First-principles data

r²SCAN predicts that the (011) surface of AgZnGaS3 (space group C2221) has a surface energy per unit area of 0.46 J/m².
RPBE predicts that the (21-31) surface of CsMo6Te7 (space group R-3) has a surface energy per unit area of 0.10 J/m².
r²SCAN predicts that the (101) facet of KNa<sub>3</sub>Li<sub>12</sub>Si<sub>4</sub>O<sub>16</sub> (space group No. 87) (remark: may be polar) has a surface energy per unit area of 0.91 J/m².
r2SCAN+rVV10 gives the (100) facet of BiSbS<sub>3</sub> (space group No. 62) a surface energy per unit area of 0.28 J/m².
r²SCAN gives the (0001) facet of Ba<sub>5</sub>Co<sub>5</sub>O<sub>14</sub> (barium cobalt oxide) (space group No. 164) a surface energy per unit area of 0.79 J/m².
r²SCAN gives the (11-23) facet of Pr-Mg-Ni-Pd compound PrMg<sub>2</sub>Ni<sub>8</sub>Pd (space group No. 166) a surface energy per unit area of 1.83 J/m².
r2SCAN+rVV10 predicts that the (110) facet of Hg<sub>3</sub>BeS<sub>4</sub> (mercury beryllium sulfide) (space group No. 121) has a surface energy per unit area of 0.47 J/m².
r2SCAN+rVV10 predicts that the (001) facet of Ta-Cu compound Ta<sub>3</sub>Cu<sub>2</sub> (space group No. 139) has a surface energy per unit area of 2.58 J/m².
r²SCAN predicts that the (411) facet of Ba<sub>3</sub>Ta<sub>4</sub>O<sub>12</sub> (barium tantalum oxide) (space group No. 229) has a surface energy per unit area of 1.23 J/m².
r²SCAN predicts that the (106) facet of Ti-Mn-Cu compound Ti<sub>8</sub>MnCu<sub>3</sub> (space group No. 123) has a surface energy per unit area of 1.99 J/m².
r2SCAN+rVV10 predicts that the (001) facet of Ga<sub>3</sub>V(NO<sub>2</sub>)<sub>4</sub>(NO<sub>3</sub>)<sub>16</sub> (space group No. 5) (remark: perhaps lowered by a distortion) has a surface energy per unit area of 0.20 J/m².
r²SCAN gives the (02-1) facet of ordered Mg<sub>2</sub>In<sub>2.5</sub>Ga<sub>0.5</sub> (space group No. 2) a surface energy per unit area of 0.49 J/m².
r²SCAN predicts that the (112) surface of Mo4N3 (space group I4/mmm) (remark: perhaps lowered by a distortion) has a surface energy per unit area of 1.25 J/m².
r2SCAN+rVV10 predicts that a CsEuAsS3(100) slab (space group P21/c) has a surface energy per unit area of 0.29 J/m².
r²SCAN gives the (100) surface of Ni7PtSi8 (space group P-1) (no spin) a surface energy per unit area of 1.83 J/m².
RPBE gives the (20-3) facet of Pd<sub>5</sub>Ge (palladium germanide) (space group No. 12) a surface energy per unit area of 1.12 J/m².
r2SCAN+rVV10 gives the (101) facet of Sr<sub>3</sub>CuGe<sub>2</sub> (strontium copper germanide) (space group No. 62) a surface energy per unit area of 0.58 J/m².
r²SCAN gives the (105) facet of Zr-Pt-In compound ZrPt<sub>2</sub>In<sub>7</sub> (space group No. 139) a surface energy per unit area of 0.88 J/m².
r²SCAN gives the (101) surface of Be7Cd8SnGe16P32 (space group I-4) a surface energy per unit area of 0.67 J/m².
r2SCAN+rVV10 gives the (10-13) surface of ErAgSn (space group P63mc) a surface energy per unit area of 1.41 J/m².
r²SCAN predicts that the (110) facet of AlSn<sub>7</sub>O<sub>16</sub> (aluminum tin oxide) (space group No. 71) has a surface energy per unit area of 1.32 J/m².
r²SCAN gives the (110) surface of half-Heusler ZrCoSb (space group F-43m) (no spin) a surface energy per unit area of 1.86 J/m².
r²SCAN gives the (311) surface of UB12 (space group Fm-3m) a surface energy per unit area of 3.14 J/m².
r²SCAN predicts that the (010) facet of Be<sub>8</sub>Cd<sub>8</sub>Ge<sub>16</sub>SbP<sub>31</sub> (space group No. 1) (remark: may be polar) has a surface energy per unit area of 0.94 J/m².